[r2SCAN+rVV10] clean Cu(111), reaction [C4H9S]* + Cu(hfac)2 → hfac* + [C4H9S]Cu(hfac)* (Cu(hfac)2 = bis(hexafluoroacetylacetonato)copper) at a full inhibitor layer of butanethiol (bound by BuSH → C4H9S* + ½ H2; 6.1 per nm²), cell footprint 1.48 nm² (remark: not checked against measurements; a higher saddle may lie on the way; a surface atom is drawn up, over an unknown barrier; an inhibitor lifts off the surface, over an unknown barrier; includes a rearrangement of the surface; the top may be a constrained point on the way into the layer): transition-state energy relative to the separated reactants = 1.92 eV
[transition-state theory on rev-vdW-DF2//r2SCAN+rVV10] clean Ru(0001), HfCl4 adsorbed on a full inhibitor layer of acetone (bound by acetone → C3H5O* + ½ H2; 4.4 per nm²), less one molecule per cell,, cell footprint 1.57 nm² (remark: not checked against measurements; with estimated vibrations): Ea(molecular desorption, 250 °C) in the Arrhenius rate law = 1.06 eV, log10(k_des/s⁻¹) for molecular desorption at 150 °C = 4.9, log10(k_des/s⁻¹) for molecular desorption at 250 °C = 7.3, log10(k_des/s⁻¹) for molecular desorption at 350 °C = 9.0
[transition-state theory on rev-vdW-DF2//r2SCAN+rVV10] amorphous SiO₂ surface with an OH density of 4.1 nm⁻², trihydrido(trimethylamine)aluminium adsorbed on a full inhibitor layer of (dimethylamino)trimethylsilane (bound by SiMe3(NMe2) + H* → SiC3H9* + C2H7N; 2.8 per nm²), less one molecule per cell,, cell footprint 1.45 nm² (remark: not checked against measurements; one patch of a glass that a learned potential made; the slab has a lower form; with estimated vibrations): Ea(molecular desorption, 250 °C) in the Arrhenius rate law = 0.48 eV, log10(k_des/s⁻¹) for molecular desorption at 150 °C = 10.6, log10(k_des/s⁻¹) for molecular desorption at 250 °C = 11.7, log10(k_des/s⁻¹) for molecular desorption at 350 °C = 12.5
[rev-vdW-DF2//r2SCAN+rVV10] amorphous HfO₂ surface with an OH density of 6.7 nm⁻², reaction O-H* + HfCl4 → O-HfCl3* + HCl at a full inhibitor layer of dichlorodimethylsilane (bound by SiMe2Cl2 + H* → SiC2H6Cl* + HCl; 3.3 per nm²), less one molecule per cell,, cell footprint 1.19 nm² (remark: not checked against measurements; one patch of a glass that a learned potential made): transition-state energy relative to the separated reactants = 0.12 eV, surface reaction barrier starting from the adsorbed state = 1.00 eV, ΔE‡ shift of the TS level by the inhibitor (inhibited − uninhibited, best site on each) = 1.43 eV, reaction energy before product desorption, relative to the separated reactants = -0.20 eV, E(separated products) − E(separated reactants) = -0.10 eV
[r2SCAN+rVV10] clean Mo(110), (tert-butylimido)tris(dimethylamido)tantalum adsorbed on a full inhibitor layer of (dimethylamino)trimethylsilane (bound by SiMe3(NMe2) → SiC5H14N* + ½ H2; 2.0 per nm²), less one molecule per cell,, cell footprint 1.54 nm² (remark: not checked against measurements): energy change on adsorption of the intact molecule (negative if bound) = -2.63 eV
[transition-state theory on r2SCAN+rVV10] O-terminated TiN(111) with 1 ML O on the sites of the next N layer and H on 1/3 of the O atoms, reaction O-H* + Ru(cymene)(chd) → O-Ru(chd)(cymene·H)* (Ru(cymene)(chd) = (1,3-cyclohexadiene)(p-cymene)ruthenium), surface cell area 0.93 nm², p = 10 Pa (remark: this method missed its lab check on sticking probabilities; crowded by its periodic images; from a constrained structure, not a true saddle; the product can fall back, so it assumes a further step that takes 1 s; with estimated vibrations): log10 of the net turnover frequency in s⁻¹ at 150 °C, neglecting competing reactions = -14.9, log10 of the net turnover frequency in s⁻¹ at 250 °C, neglecting competing reactions = -14.4, log10 of the net turnover frequency in s⁻¹ at 350 °C, neglecting competing reactions = -14.5, log10 of the net turnover frequency in s⁻¹ at 450 °C, neglecting competing reactions = -14.6
[transition-state theory on ωB97M-V//r2SCAN+rVV10] Si(110), with one H on each top Si atom, reaction Si-H* + Ge2H6 → Si-GeH2(GeH3)* + H2, 1.25 nm² cell, gas at 10 Pa (remark: r2SCAN+rVV10 missed its lab check on sticking probabilities; a lower path may exist; with estimated vibrations): log10 k_fwd (k_fwd in s⁻¹, adsorbed reactant) at 250 °C = -15.2
[optB88-vdW//r2SCAN+rVV10] clean W(110), MoCl5 adsorbed on a full inhibitor layer of (3-aminopropyl)triethoxysilane (bound by APTES → SiC7H18NO2* + C2H5O*; 1.3 per nm²), cell footprint 1.48 nm² (remark: not checked against measurements; the adsorbed precursor is ionized, so this holds only at about one per cell; the reference layer relaxed to a lower form): energy change on adsorption of the intact molecule (negative if bound) = -2.50 eV
[HSE06-D3(BJ)//r2SCAN+rVV10] amorphous Al₂O₃ surface with an OH density of 7.2 nm⁻², reaction [C7H5O2]* + MoCl5 → Cl* + [C7H5O2]MoCl4* at a full inhibitor layer of benzoic acid (bound by PhCOOH + OH* → C7H5O2* + H2O; 4.5 per nm²), less one molecule per cell,, cell footprint 1.11 nm² (remark: not checked against measurements; a chelated product may be lower; a product has no bond to the surface, and might desorb; one patch of a glass that a learned potential made; other bonds change too; the slab has a lower form): reaction energy before product desorption, relative to the separated reactants = 0.12 eV
[rev-vdW-DF2//r2SCAN+rVV10] clean Pt(111), reaction [C2H3O2]* + Ru(tmm)(CO)3 → [C2H3O2]Ru(tmm)(CO)2* + CO (Ru(tmm)(CO)3 = tricarbonyl(trimethylenemethane)ruthenium) at a full inhibitor layer of acetic acid (bound by AcOH → C2H3O2* + ½ H2; 7.2 per nm²), less one molecule per cell,, cell footprint 1.67 nm² (remark: not checked against measurements; an unconfirmed saddle): transition-state energy relative to the separated reactants = 1.65 eV
[optB88-vdW//r2SCAN+rVV10] clean TiC(100), tricarbonyl(trimethylenemethane)ruthenium adsorbed, cell footprint 1.21 nm² (remark: not checked against measurements; a lower, reacted state exists): energy change on adsorption of the intact molecule (negative if bound) = -1.49 eV